Computed values

compound	space group	system	method	remark	result
tetragonal polymorph of Hf0.5Zr0.5O2 (P42/nmc) with 3.12% of its cation sites taken by Ga and 3.12% by P	-	fully relaxed, single Hf15Zr15GaPO64 SQS	HSE06 on r2SCAN+rVV10 geometries	not checked against measurements	theoretical bandgap energy (counting any defect levels) 5.91 eV
gaseous SnMe3(SiMe3)	-	name: trimethyl(trimethylsilyl)tin	binary-encounter-Bethe (BEB) theory on G0W0 levels//ωB97X-D3(BJ)	not checked against measurements	total electron ionization cross section at 70 eV 27.9 Å²; total electron ionization cross section at 100 eV 26.4 Å²; total electron ionization cross section at 200 eV 20.1 Å²; total electron ionization cross section at 500 eV 11.4 Å²; total electron ionization cross section at 1000 eV 6.83 Å²
thermal ALD of RhAl on Al/Rh-terminated RhAl(110) from Rh(Me-amd)(CO)2, then AlCl3, then H2	-	doses: 10 Pa for 2 s then 100 Pa for 10 s then 100 Pa for 10 s, with 5 s purges, Me-amd: N,N'-dimethylacetamidinate	a mean-field microkinetic model on RPBE//rev-vdW-DF2 (worse than guessing on published processes)	this model missed its lab check; growth from the precursor alone may be false; the precursor already loosens a ligand as it lands; the model has no sink for the precursor's carbon, so any that stays limits growth; unlimited, CVD-like growth from an endless supply of gas, off the film's composition	net Al loading per cycle at T = 100 °C 0.00 atoms/nm²; net Rh loading per cycle at T = 100 °C 2.5 atoms/nm²; net Al loading per cycle at T = 200 °C 0.15 atoms/nm²; net Rh loading per cycle at T = 200 °C 590 atoms/nm²
single Mn adatom on Cu(100) with both in-plane lattice constants reduced by 3%	-	-	transition-state theory on PBEsol with r2SCAN+rVV10's prefactor	not checked against measurements	surface-diffusion hop rate per path, lowest-barrier direction, 25 °C 65000 s⁻¹; surface-diffusion hop rate per path, lowest-barrier direction, 100 °C 2.3e+06 s⁻¹; surface-diffusion hop rate per path, lowest-barrier direction, 250 °C 1.3e+08 s⁻¹; surface-diffusion hop rate per path, lowest-barrier direction, 400 °C 1.3e+09 s⁻¹
monoclinic HfO2	P21/c	Nb on Hf's site next to interstitial F, in its lowest form at each charge	hybrid DFT (HSE06)	the supercell may bias an open shell's anisotropy; not checked against measurements	ε(0/-1) − E_VBM at ΔV/V = -1.5% (hydrostatic) 4.002 eV; ε(0/-1) − E_VBM at ΔV/V = +1.5% (hydrostatic) 3.920 eV; thermodynamic transition level ε(0/-1) relative to the valence band maximum under -2% biaxial strain in the (001) plane 4.124 eV; (0/-1) charge transition level above the VBM at -1% strain under uniaxial stress along [100] 4.002 eV; (0/-1) charge transition level above the VBM at +1% strain under uniaxial stress along [100] 3.904 eV
NiSi	Pnma, no. 62	lanthanum diffusion via vacancies, at a Si lattice site with a paired Si vacancy, cell axes ordered b < a < c, rich limits bounded by the pure elements or by spontaneously forming vacancies, no competing compounds included	optB86b-vdW on r2SCAN geometries	the same calculation in r2SCAN missed its lab check; may not be converged with the cell's size; an upper bound; diffusion in real samples may be far faster	Q with thermal equilibrium vacancies (Ni-rich limit) 0.45 eV; Q with thermal equilibrium vacancies (Si-rich limit) 1.43 eV
amorphous In-Ga-Zn-O (In:Ga:Zn = 1:3:6)	-	O atom (bonded to 2 In and 2 Zn; 2.77 Å from the defect) at an O vacancy holding one H (charge -1; as H on metal; the missing O was bonded to 3 In and 1 Zn; nearest metals In at 2.1 Å, Zn at 2.3 Å, In at 2.4 Å, In at 2.4 Å and In at 3.1 Å)	HSE06 on r2SCAN geometries	such values missed their lab check; a learned potential made the glass; it may ionize in a larger cell; metals trap two of the electrons, and in HSE06 such forms are almost never as stable as charge +1	¹⁷O quadrupole coupling C_Q (eQV_zz/h) 2.55 MHz
inward diffusion of C at the W(100) surface	-	1.2 C atoms/nm², from its most stable site on the surface to that up to 2.15 Å deep	BEEF-vdW on rescaled rev-vdW-DF2 geometries	the same calculation in rev-vdW-DF2 missed its lab check	effective barrier for the overall process, ZPE not included 2.69 eV
amorphous In-Ga-Zn-O (In:Ga:Zn = 2:1:3)	-	Ga atom (bonded to 4 O; 3.48 Å from the defect) at interstitial H (charge -1; as H on metal; nearest metals Zn at 1.7 Å, Zn at 1.8 Å, Zn at 1.9 Å, Ga at 3.5 Å and In at 3.5 Å)	HSE06 on r2SCAN geometries	such values missed their lab check; a learned potential made the glass; usually not the lowest form at this charge; includes a lasting rearrangement of the glass	C_Q (e²qQ/h) of ⁷¹Ga 16.3 MHz
ordered Hf0.5Zr0.5O2	Pc, no. 7	complex formed by carbon substituting for oxygen and titanium substituting for hafnium, polar orthorhombic phase, Hf and Zr in alternate (001) planes, charge +1, spin 1/2, on the O site with 2 Hf and 1 Zr at a mean 2.11 Å, about C1 symmetry, nucleus: Ti with 6 O at 1.96 to 2.33 Å and 1 C at 2.02 Å, part of the defect, 2.02 Å from the atom with the most spin	hybrid DFT (HSE06)	transition-metal guests' couplings missed their lab check; this charge is never the stable one; much of the isotropic part may be the PAW potential's error; the orbital term is left out, and may be large	⁴⁷Ti hyperfine matrix eigenvalue with the smallest absolute value 0.11 MHz; principal value of A(⁴⁷Ti) with the second-largest magnitude -0.30 MHz; ⁴⁷Ti hyperfine matrix eigenvalue with the largest absolute value 1.26 MHz; core contribution to A_iso(⁴⁷Ti) -3.13 MHz
(100) silicon with a 2×1 dimer reconstruction and every dimer atom singly F-terminated	-	etch step (*Si)2(*SiF)SiF + Cl2(g) → (*Si)2SiClF + *SiClF (Cl2 breaking the Si-Si dimer bond), in-plane cell area of 1.18 nm²	rev-vdW-DF2//r2SCAN+rVV10	r2SCAN+rVV10 missed its lab check on barriers; a lower path may exist; for an etchant aimed at that atom, though a free one may go elsewhere	forward barrier from the adsorbed state 0.25 eV; relative TS energy (separated reactants = 0) 0.06 eV; overall Ea (max. rise from any state to a later state) 0.25 eV
Au6 cluster adsorbed on clean RuO2(110)	-	lowest-energy isomer identified, without surface reaction	DFT (PBEsol)	the same calculation in r2SCAN+rVV10 missed its lab check; the slab's magnetism may be an artefact	energy released per atom when isolated adatoms aggregate into the cluster (positive if exothermic) 1.06 eV; detachment energy of one atom to an isolated adatom 1.07 eV; energy per atom above the bulk-metal reference 0.79 eV; average energy per atom needed to remove all atoms of the cluster from the surface to vacuum as free atoms 2.94 eV; binding energy relative to separate adsorbed clusters of 4 and 2 atoms (positive if bound) 0.80 eV; binding energy relative to separate adsorbed clusters of 3 and 3 atoms (positive if bound) 0.99 eV